Calculated properties

| formula | space group | method | remark | hole mass (harmonic mean over directions) [m_e] |
|---|---|---|---|---|
| β-TaNO | P21/c | r2SCAN | doubtful | 1.228 |